First-principles data

At the SevenNet-l3i5 (machine-learned potential) level, a Hf_Nb center (site 1 of 2) in monoclinic Nb1 Rh1 (space group P2/m) (1 in every 12 substituted) shows a substitution energy E_sub of -0.84 eV. At the r2SCAN+SOC level, a neutral V_Sn center (site 1 of 6) in monoclinic ordered Sn0.375Si0.125Ge0.5 (space group Cm) (48-site supercell) (remark: doubtful: a label or description may not fit the structure that was computed) shows an average DOS within approximately ±0.4 eV of the Fermi level of 0.135 states/eV per atom.